First-principles data

compound	symmetry	system	method	remark	result
Ba$_4$FeRuO$_8$ (010) surface	Cmmm	outermost layer Ba$_2$O$_2$, subsurface FeRuO$_4$	r2SCAN+U	-	on-site magnetic moment μ of the outermost Ru atoms 1.54 μ_B; on-site magnetic moment μ of the outermost Fe atoms 3.89 μ_B
Co$_2$B (010) surface	Fddd	outermost layer Co, subsurface Co$_2$B$_2$	r²SCAN	-	on-site magnetic moment μ of the outermost Co atoms 1.87 μ_B
Ag$_2$NiCr$_3$Se$_8$ (10$\bar{1}$1) surface	R$\bar{3}$m	outermost layer half a plane of Cr, subsurface Ag	r²SCAN	-	on-site magnetic moment μ of the outermost Cr atoms 3.06 μ_B
SmCrB$_4$ (100) surface	Pbam	outermost layer B, subsurface B and SmCrB	r²SCAN	4f moments left out	on-site magnetic moment μ of the outermost Cr atoms 1.34 μ_B
Y$_5$Co$_5$Ga (001) surface	Cmcm	outermost layer half a plane of Ga, subsurface Co	r²SCAN	-	on-site magnetic moment μ of the outermost Co atoms 1.55 μ_B
Ba$_3$Ta$_2$VO$_9$ (0001) surface	P$\bar{3}$m1	outermost layer half a plane of V, subsurface Ba	r2SCAN+U	-	on-site magnetic moment μ of the outermost V atoms 1.76 μ_B
Cu$_2$CoB$_2$O$_6$ (10$\bar{1}$) surface	P2$_1$/c	outermost layer O, subsurface 2 Cu and 2 O	r2SCAN+U	-	on-site magnetic moment μ of the outermost Cu atoms 0.59 μ_B; on-site magnetic moment μ of the outermost Co atoms 2.49 μ_B
Cr5Si3B	P63/mcm	(10-10) surface, ending in Si over Cr	r²SCAN	-	on-site magnetic moment μ of the outermost Cr atoms 1.51 μ_B
FeWN2	P63/mmc	(10-14) surface, ending in N over N and Fe2W2	r²SCAN	-	on-site magnetic moment μ of the outermost Fe atoms 2.96 μ_B
GdAu2Si2	I4/mmm	(001) surface, ending in half a plane of Gd over Si	r²SCAN	-	on-site magnetic moment μ of the outermost Gd atoms 7.11 μ_B
EuAuAs (10$\bar{1}$0) surface	P6$_3$/mmc	outermost layer AuAs, subsurface 2 Eu	r²SCAN	-	on-site magnetic moment μ of the outermost Eu atoms 6.77 μ_B
BiRu$_2$O$_6$ (0001) surface	P$\bar{3}$1m	outermost layer half a plane of Bi, subsurface 3 O	r²SCAN	-	on-site magnetic moment μ of the outermost Ru atoms 1.23 μ_B
Fe$_5$SiB$_2$ (101) surface	I4/mcm	outermost layer half a plane of Si, subsurface Fe	r²SCAN	-	on-site magnetic moment μ of the outermost Fe atoms 2.73 μ_B
C$_{12}$H$_{12}$Cl$_4$Cu$_2$N$_6$ (11$\bar{1}$) surface	C2/c	outermost layer H (out of 3 H), subsurface 2 H (out of 3 H) and 2 H	r2SCAN+rVV10	-	on-site magnetic moment μ of the outermost Cu atoms 0.59 μ_B
Ca5Cu6O12	P2/c	(001) surface, ending in half a plane of Cu over O and Ca	r²SCAN	-	on-site magnetic moment μ of the outermost Cu atoms 0.16 μ_B
Ru2MnGe	Fm-3m	(111) surface, ending in half a plane of Ge over Ru	r²SCAN	-	on-site magnetic moment μ of the outermost Mn atoms 3.44 μ_B